When a shorted capacitor of tetragonal (P4mm) PbTiO3 (001) between Ag(001) electrodes (16 cation planes thick, ending in TiO2 below and PbO above, fcc Ag strained to fit the film, abrupt single-domain model, polarized toward the top interface, reached by spontaneous reversal from the opposite polarity) is calculated with r²SCAN+rVV10 (remark: not checked against measurements; the electrode is strained by up to 5.0%; sensitive to the k-mesh; a band edge is near the Fermi level in r2SCAN+rVV10, so carriers may spill into the film), the electric displacement field (D) at the film midplane is 73.0 μC/cm2.
We ran r²SCAN+rVV10 on a wurtzite-phase Al0.67Sc0.33N(0001) film with top and bottom VN(001) electrodes shorted together (monodomain ordered-alloy ferroelectric (zigzag minority-cation chains) 8 cation layers thick, B1 VN constrained to its in-plane lattice, abrupt interfaces) (remark: not checked against measurements; sensitive to spin) and found that its electric displacement field (D) at the film midplane is 97.3 μC/cm2.